Simulation summary

We ran rev-vdW-DF2//r2SCAN+rVV10 on the reaction Hf(NEtMe)4 → C12H31HfN4* + H* (by C-H scission; Hf(NEtMe)4 = tetrakis(ethylmethylamido)hafnium) at a full inhibitor layer of butanethiol (bound by BuSH → C4H9S* + ½ H2; 6.1 per nm²), less one molecule per cell, on W(110) (clean surface) (cell footprint 1.48 nm²) (remark: not checked against measurements; a higher saddle may lie on the way; the reference layer relaxed to a lower form) and found that its E_TS − E(separated reactants) is 2.04 eV, its transition-state energy relative to the adsorbed state is 2.66 eV and its TS energy on the inhibited surface relative to that on the uninhibited surface, each at its best site is 4.86 eV. When the reaction Ru(PhEt)(Et-chd) → Ru(PhEt)* + Et-chd* (Ru(PhEt)(Et-chd) = (1-ethyl-1,4-cyclohexadiene)(ethylbenzene)ruthenium) at a full inhibitor layer of acetic acid (bound by AcOH → C2H3O2* + ½ H2; 6.7 per nm²) on Cu(111) (clean surface) (cell footprint 1.48 nm²) is calculated with rev-vdW-DF2//r2SCAN+rVV10 (remark: not checked against measurements; a surface atom is drawn up, over an unknown barrier; from a constrained structure, not a true saddle), the E_TS − E(separated reactants) is 2.28 eV, the transition-state energy relative to the adsorbed state is 2.78 eV and the TS energy on the inhibited surface relative to that on the uninhibited surface, each at its best site is 2.07 eV. When the reaction O-H* + SiH2I2 → O-SiHI2* + H2 at a full inhibitor layer of (dimethylamino)trimethylsilane (bound by SiMe3(NMe2) + H* → SiC3H9* + C2H7N; 2.8 per nm²) on amorphous SiO2 film surface with an areal OH density of 4.1/nm² (cell footprint 1.45 nm²) is calculated with HSE06-D3(BJ)//r2SCAN+rVV10 (remark: not checked against measurements; one patch of a glass that a learned potential made; the slab has a lower form), the E_TS − E(separated reactants) is 1.71 eV, the transition-state energy relative to the adsorbed state is 2.32 eV, the TS energy on the inhibited surface relative to that on the uninhibited surface, each at its best site is 1.20 eV, the energy of the adsorbed products relative to the separated reactants is -0.51 eV and the energy of the separated products relative to the separated reactants is -0.51 eV. When the reaction [C4H9S]* + MoO2Cl2 → Cl* + [C4H9S]MoO2Cl* at a full inhibitor layer of butanethiol (bound by BuSH + OH* → C4H9S* + H2O; 3.8 per nm²), less one molecule per cell, on hydroxylated monoclinic HfO2(-111), with 2.3 terminal OH and 2.3 bridging OH per nm² (1.31 nm² cell) is calculated with r2SCAN+rVV10 (remark: not checked against measurements; from a constrained structure, not a true saddle), the E_TS − E(separated reactants) is -1.21 eV and the transition-state energy relative to the adsorbed state is 0.79 eV. When the reaction HfCl4 → HfCl3* + Cl* at a full inhibitor layer of 1-hexene (bound by BuCHCH2 → C6H11* + ½ H2; 4.4 per nm²) on Ru(0001) (clean surface) (cell footprint 1.57 nm²) is calculated with r2SCAN+rVV10 (remark: not checked against measurements; the inhibitors move aside, over an unknown barrier; the top may be a constrained point on the way into the layer), the E_TS − E(separated reactants) is 0.53 eV and the TS energy on the inhibited surface relative to that on the uninhibited surface, each at its best site is 3.35 eV. We ran optB88-vdW//r2SCAN+rVV10 on the reaction MoCl5 → MoCl4* + Cl* on a-Al2O3 with 7.2 F/nm² (cell footprint 1.11 nm²) (remark: r2SCAN+rVV10 missed its lab check on barriers; one patch of a glass that a learned potential made; the saddle may be that of another motion; the slab has a lower form) and found that its E_TS − E(separated reactants) is -0.21 eV. We ran rev-vdW-DF2//r2SCAN+rVV10 on the reaction [C4H9S]* + RuCpEt(CO)2 → [C4H9S]Ru(C5H5)Et(CO)* + CO (RuCpEt(CO)2 = dicarbonyl(cyclopentadienyl)(ethyl)ruthenium) at a full inhibitor layer of butanethiol (bound by BuSH → C4H9S* + ½ H2; 5.6 per nm²) on pristine (100) surface of TiN (cell footprint 1.78 nm²) (remark: not checked against measurements; from a constrained structure, not a true saddle; the reference layer relaxed to a lower form) and found that its E_TS − E(separated reactants) is 5.34 eV. We ran r2SCAN+rVV10 on the reaction [C4H9S]* + Si(OH)(OtBu)3 → OH* + [C4H9S]Si(OtBu)3 (Si(OH)(OtBu)3 = tris(tert-butoxy)(hydroxy)silane) at a full inhibitor layer of butanethiol (bound by BuSH → C4H9S* + ½ H2; 5.9 per nm²), less one molecule per cell, on Mo(110) (clean surface) (cell footprint 1.54 nm²) (remark: not checked against measurements; a surface atom is drawn up, over an unknown barrier; from a constrained structure, not a true saddle) and found that its E_TS − E(separated reactants) is 7.11 eV and its transition-state energy relative to the adsorbed state is 7.88 eV.